Simulation summary

Task: estimate the DD-PBE0 on HSE06 geometries result for N on C's site next to Si on C's site in C (space group Fd-3m) (charge 0, spin 1/2, about Cs symmetry, nucleus: C with 4 C at 1.49 to 1.55 Å, 1.49 Å from the atom with the most spin).
Answer: A_iso(¹³C) -15.8 MHz, ¹³C anisotropic hyperfine parameter b (A∥ = a + 2b) 0.86 MHz and atomic spin population (Voronoi partitioning) -0.005 electrons

Task: estimate the rev-vdW-DF2 result for the band of the O-H stretch of hydrogen-bonded OH bonded to two Hf (2 modes per cell) at the reacting site before the step O-H* + ZrCl4 → O-ZrCl3* + HCl on hydroxylated monoclinic HfO2(-111), with 2.3 terminal OH and 2.3 bridging OH per nm² (1.3 nm² cell).
Answer: mean length of the bonds involved in the stretch 1.012 Å

Q: What does r2SCAN with half a core hole give for a hydroxyl's O at interstitial H (charge +1) in low-density amorphous InGaZnO4 (5.24 g/cm³) (remark: such values missed their lab check; a learned potential made the glass; some sites aren't minima in HSE06; some sites include a lasting rearrangement of the glass)?
A: The O K-edge absorption onset averaged over the 6 sites bonded to 2 In and 1 Zn (0.25 Mb threshold, 1 eV broadening, calibrated to the measured ZnO peak) is 533.28 eV, the O K-edge absorption onset averaged over the 5 sites bonded to 1 In and 1 Ga (0.25 Mb threshold, 1 eV broadening, calibrated to the measured ZnO peak) is 533.80 eV, the mean O K-edge absorption onset over the 3 sites bonded to 1 In, 1 Ga and 1 Zn (cross-section threshold 0.25 Mb, 1 eV broadening, calibrated to the measured ZnO peak) is 534.13 eV, the O K-edge onset for O bonded to 3 Zn (σ = 0.25 Mb, 1 eV broadening, calibrated to expt. ZnO peak, avg. of 3 sites) is 533.95 eV and the spectral center of mass of the oxygen K-edge XAS within 528–548 eV, after 1 eV broadening and alignment to the measured ZnO peak, mean over 36 sites is 540.06 eV.

Task: estimate the r2SCAN+rVV10 result for a short-circuited W(110)/Hf0.5Zr0.5O2(001)/W(110) capacitor with a polar Pca2_1 film (8 cation planes thick, ordered alloy, bcc W strained to fit the film, abrupt single-domain model, polarization counted from cubic fluorite, with Ti in place of the metal of the electrode's first plane at its top interface, polarized away from the top interface, at the interface that the polarization points away from) (remark: not checked against measurements).
Answer: interlayer spacing between the last cation layer of the film and the first electrode layer 2.86 Å, corrugation of the electrode plane nearest the film 0.23 Å, σ_Bader (electrode half next to the interface) 5.97 e/nm², average net charge on the film's outermost oxygen atoms from Bader analysis -1.39 e and signed distance from the film's outermost cation plane to its outermost oxygen atom (outward positive) 1.75 Å

Task: estimate the DFT (r2SCAN) result for a Si dangling bond (backed by three C) with added O near the interface of SiO2 on the polar faces of 4H-SiC (model 3) (0.7 Å into the 4H-SiC from interface 1, the Si face, (0001), of 4H-SiC against SiO2) (remark: one site in one model; the site was built around H, so may be tight; a lower structure may be missing; not checked against measurements).
Answer: energy required to remove the O atom to a free neutral atom at fixed defect charge 0 5.02 eV, energy required to remove the O atom to a free neutral atom at fixed defect charge -1 7.09 eV, energy released on capture of an isolated oxygen atom from vacuum (EF − EV = 0 in 4H-SiC) 3.95 eV, Eb vs. free O atom (EF = Ev + Eg/2 in 4H-SiC, > 0 if bound) 5.95 eV and binding energy relative to an isolated O atom with the Fermi level at the conduction band minimum of 4H-SiC (positive = bound) 7.09 eV

Q: What does PBEsol ΔSCF on r2SCAN+rVV10 geometries give for a P atom (bonded to 3 O and C) of intact adsorbed BuPO3H2 on amorphous Al2O3 surface with OH at an areal density of 7.2 nm⁻² (coverage 0.45 per nm²) (remark: not checked against measurements; one small patch, and a learned potential made the glass; the surface is metastable, as it has a lower form)?
A: The core-level P 2p3/2 binding-energy shift (relative to P bonded to 3 O and C in gaseous BuPO3H2) is -0.14 eV.

Q: What does LAK ΔSCF on r2SCAN geometries give for the metal atom (of those within 4 Å) whose 1s level changes most at an O vacancy (charge +2) in amorphous In-Zn oxide (In:Zn = 2:1) (remark: not checked against measurements; a learned potential made the glass; some sites aren't minima in HSE06; some sites include a lasting rearrangement of the glass)?
A: The intersite spread in the chemical shift of the In 3d photoelectron binding energy (1σ, restricted to the 24 sites where that atom is In) is 0.23 eV.

Task: estimate the LAK on r2SCAN geometries result for an O atom (of a hydroxyl; neighbours Zn at 2.00 Å (which has 4 O), Ga at 2.14 Å (5 O), In at 2.46 Å (6 O); H at 0.970 Å; 0.97 Å from the defect) at interstitial H (charge -1; as a hydroxyl; nearest metals Zn at 2.7 Å, Ga at 2.7 Å, Ga at 2.9 Å, In at 2.9 Å and Ga at 3.2 Å) in a-In–Ga–Zn–O with cation ratio In:Ga:Zn = 1:3:2 (remark: such values missed their lab check; a learned potential made the glass; metals trap two of the electrons, and in HSE06 such forms are almost never as stable as charge +1).
Answer: ¹⁷O quadrupolar coupling constant C_Q -6.67 MHz and quadrupole asymmetry parameter η 0.30

Q: What does PBEsol on HSE06 geometries give for Y_Zr in m-zirconia (charge 0, spin 1/2, about C1 symmetry, nucleus: Y with 7 O at 2.17 to 2.37 Å, part of the defect, 2.37 Å from the atom with the most spin) (remark: a lower, rearranged state exists)?
A: The atomic spin population (Voronoi partitioning) is -0.005 electrons.

Task: estimate the G0W0@ωB97X-D3(BJ)//ωB97X-D3(BJ) result for gaseous Ge(GeH3)Cl3 (name: trichloro(germyl)germane) (remark: not checked against measurements).
Answer: ionisation energy of occupied level 9, counted from the highest, degenerate levels grouped 25.0 eV and ionisation energy of occupied level 10, counted from the highest, degenerate levels grouped 26.1 eV

Task: estimate the r2SCAN-D4/SMD//B3LYP-D4 with no outer waters result for the aqueous conversion of [Ca(SO4)(H2O)7] (square antiprismatic, singlet, ligand bound by 1 sulfuryl O) to [Ca(SO4)(H2O)5] (pentagonal bipyramidal, singlet, ligand bound by 2 sulfuryl O) (balanced by liquid water; ligand, in any protonation state: sulfate) (remark: not checked against measurements).
Answer: standard free energy change ΔG° at 25 °C -7.9 kJ mol⁻¹

Q: What does DD-PBE0 on HSE06 geometries give for the B_Si–V_Si complex in zinc-blende silicon carbide (3C polytype, charge -1, spin 1, about Cs symmetry, nucleus: B with 4 C at 1.66 to 1.79 Å, part of the defect, 4.96 Å from the atom with the most spin) (remark: the ground state is unsure; may be spin-contaminated)?
A: The a_iso(¹¹B) is 5.74 MHz, the dipolar hyperfine coupling T of ¹¹B (A∥ = a_iso + 2T) is -0.54 MHz and the atomic spin population (Voronoi partitioning) is 0.005 electrons.